Computed values

compound  system  functional  remark  energy of the conduction valley at K relative to the valley between Γ and K (undoped host) [eV]  change on doping in the energy of the conduction valley at K relative to the valley between Γ and K [eV]
2H-MoS2 (P63/mmc) with I on 6.25% of the S sites (2.3×10²¹ cm⁻³)  bulk layered crystal, periodic array of neutral dopants, at the undoped r2SCAN+rVV10 lattice, no spin-orbit coupling  TASK on r2SCAN+rVV10 geometries  not checked against measurements; its carriers are neither clearly free nor bound  -0.072  0.269
2H-MoS₂ (P63/mmc) with a substitutional Se_S density of 3.7×10²⁰ cm⁻³ (1% of the S sublattice)  ordered uncharged dopants in a bulk layered crystal, r2SCAN+rVV10-optimized lattice of the undoped material, spin-orbit effects ignored  TASK on r2SCAN+rVV10 geometries  not checked against measurements  -0.072  0.009